DFT results

monoclinic C6H12N2O6P2Zn2 (space group P2_1/c, no. 14)
functional: r2SCAN+rVV10
remark: elastically unstable
elastic constant (C11): 24.5 GPa
elastic constant (C12): 14.9 GPa
elastic constant (C13): 21.3 GPa
elastic constant (C22): 57.6 GPa
elastic constant (C23): 19.4 GPa
elastic constant (C33): 62.0 GPa

KYHP3O10 (space group P-1)
functional: DFT-r2SCAN
electrons per atom (filled shells, K 3p): 6.0
band centre from the valence band top (filled shells, K 3p): -10.82 eV
electrons per atom (filled shells, Y 4d): 1.1
band centre from the valence band top (filled shells, Y 4d): -3.36 eV
electrons per atom (filled shells, H 1s): 0.4
band centre from the valence band top (filled shells, H 1s): -7.24 eV

rhombohedral Mg2ZrSnO6 (space group R3, no. 146)
functional: DFT-r2SCAN
distance to the next valence band: 0.00 eV

tetragonal LiCeCd6 (space group P4/mmm, no. 123)
functional: DFT-r2SCAN
states at the Fermi level: 0.37 per eV per atom

orthorhombic KTaP2O6(P2O7) (space group P2_12_12_1, no. 19)
functional: DFT-r2SCAN
volume: 14.1 Å³ per atom

orthorhombic FeInF5 (space group Immm, no. 71)
functional: r2SCAN+U
electron mass (along a): 0.48 m_e
electron mass (along b): 0.51 m_e
electron mass (along c): 0.57 m_e

trigonal Rb3SrHg2Cl9 (space group P-3m1, no. 164)
functional: r2SCAN+rVV10
volume: 31.0 Å³ per atom

monoclinic Ba12PtAu5 (space group C2/m, no. 12)
functional: r2SCAN+rVV10
magnetisation: 0.015 T
spin polarisation at Fermi level: 15 %

Zr2NbZn (space group P4/mmm)
functional: DFT-r2SCAN
states at the Fermi level per eV per atom of its element (Zr 4d): 1.10
states at the Fermi level per eV per atom of its element (Nb 4d): 1.23
states at the Fermi level per eV per atom of its element (Zn 3d): 0.020

La6C2NSe3 (space group C2/m)
functional: DFT-r2SCAN
wavelength (dip in reflectance): 540 nm
reflectance (dip in reflectance): 22 %

ZrWMo (space group Imma)
functional: DFT-r2SCAN
permittivity at 633 nm (ε1): 3.9
permittivity at 633 nm (ε2): 37

cubic HfZrRuRh (space group F-43m, no. 216)
functional: DFT-r2SCAN
colour CIELAB (L*): 71
colour CIELAB (a*): 4
colour CIELAB (b*): 3
colour CIELAB (C*): 5

orthorhombic La5Ga2Bi2 (space group Cmce, no. 64)
functional: r2SCAN+rVV10
calculated band gap with spin-orbit coupling: 0.00 eV

trigonal Zr2AuZn6 (space group P-3m1, no. 164)
functional: DFT-r2SCAN
interband ε2 (3 eV): 14
interband ε2 (5 eV): 9.5

monoclinic Mg3In2Sn3 (space group C2, no. 5)
functional: DFT-r2SCAN
field gradient Vzz (In): -7.11 ×10²¹ V/m²
field gradient's asymmetry (In): 0.48
quadrupole coupling size (In): 133 MHz
highest NQR line (In): 21.7 MHz

tetragonal La2Ir4ZnGe3 (space group P-4m2, no. 115)
functional: DFT-r2SCAN
volume: 18.6 Å³ per atom

orthorhombic Y4RhPt3 (space group Pmm2, no. 25)
functional: DFT-r2SCAN
shear modulus: 29.8 GPa
Young's modulus: 81.9 GPa
Poisson ratio: 0.37
density: 9.91 g/cm³
hydrostatic bulk modulus: 105 GPa
universal anisotropy index: 1.9

RbTeS3 (space group P-1)
functional: r2SCAN+rVV10
nearest neighbours (S–S): 2.09 Å
nearest neighbours (Te–S): 2.32 Å
nearest neighbours (Rb–S): 3.31 Å

orthorhombic CaPtGe (space group Imm2, no. 44)
functional: DFT-r2SCAN
plasma frequency: 4.16 eV
rms Fermi velocity: 6.23 ×10⁵ m/s
resistivity times mean free path: 19.2 ×10⁻¹⁶ Ω m²
lowest plasma frequency: 2.13 eV
highest plasma frequency: 5.70 eV
resistivity times mean free path along best axis: 10.8 ×10⁻¹⁶ Ω m²

monoclinic Pt8Cu2In (space group C2/m, no. 12)
functional: DFT-r2SCAN
electrons per atom (filled shells, Pt 5d): 9.0
band centre from the Fermi level (filled shells, Pt 5d): -3.26 eV
electrons per atom (filled shells, Cu 3d): 9.7
band centre from the Fermi level (filled shells, Cu 3d): -2.29 eV
electrons per atom (filled shells, In 5s): 1.1
band centre from the Fermi level (filled shells, In 5s): -7.20 eV

orthorhombic SrAg2 (space group Imma, no. 74)
functional: DFT-r2SCAN
remark: metallic, and in good metals electrons carry most of the heat
electronic thermal conductivity by Wiedemann Franz at 300 K: 72 W/(m K)
bulk over shear modulus: 2.48
longitudinal sound speed: 3.30 km/s
transverse sound speed: 1.69 km/s
mean sound speed: 1.89 km/s
Debye temperature: 191 K
minimum lattice thermal conductivity: 0.43 W/(m K)

AlCr2Te4 (space group Fd-3m)
functional: r2SCAN+rVV10
electrons per atom (filled shells, Al 3p): 1.8
electrons per atom (filled shells, Cr 3d): 4.8
band centre from the Fermi level (filled shells, Cr 3d): -2.58 eV
electrons per atom (filled shells, Te 5s): 1.7
band centre from the Fermi level (filled shells, Te 5s): -11.95 eV
electrons per atom (filled shells, Te 5p): 4.5

monoclinic Na3BiCr2S6 (space group C2/m, no. 12)
functional: DFT-r2SCAN
site moments (Cr): 2.83 μB

trigonal Bi2Te2BrCl (space group P3m1, no. 156)
functional: r2SCAN+rVV10 shifted to the HSE06 gap
calculated onset above band gap: 0.31 eV
onset of direct absorption at 10 per μm: 2.61 eV
direct absorption at 589 nm: 1.1 per μm
efficiency of an ideal solar cell 0.5 μm thick by direct absorption: 20.3 %